Simulation summary

compound	symmetry	method	result
Al5Ru6Mo	Cmmm	r²SCAN	interband contribution to ε2 at 3 eV 21; interband contribution to ε2 at 5 eV 8.5
Zr2GaTe4	P2/m	r²SCAN+rVV10	average volume per atom 31 Å3/atom
Y2K2TeS6	C2/m	r²SCAN+rVV10	n(S 3p) per atom summed over filled states 4.8; S 3p-band center vs. VBM (occupied states) -1.80 eV
CrBaO4	Cmcm	r²SCAN shifted to the HSE06 gap	direct-transition absorption onset at α = 1 × 10⁴ cm⁻¹ 4.17 eV; calculated absorption threshold measured from the band-gap energy 0.10 eV; direct-transition absorption onset at α = 10 × 10⁴ cm⁻¹ 4.45 eV; direct optical absorption coefficient α at λ = 589 nm 0.00 per μm; ideal solar conversion efficiency of a 0.5 micron thick PV cell without phonon-assisted absorption 0.0 %
Tb3Co4Sn13	Pm-3n	r²SCAN	electric field gradient (EFG) Vzz at cobalt nuclei 0.75 ×10²¹ V/m²; Co-site field-gradient asymmetry parameter 0.00; magnitude of the Co quadrupole coupling constant 7.60 MHz; highest Co NQR frequency 1.63 MHz
MgZr4InN2	P-6m2	r²SCAN	nearest-neighbour Zr–N distance 2.26 angstrom; nearest-neighbour Zr–In distance 3.13 angstrom; nearest-neighbour Mg–Zr distance 3.24 angstrom
KHPo	Pm	r²SCAN+rVV10	density of states at the Fermi energy including spin-orbit interaction 0.35 per eV per atom
Rh5Mo	P-62m	r²SCAN	heat of formation -0.2 eV atom⁻¹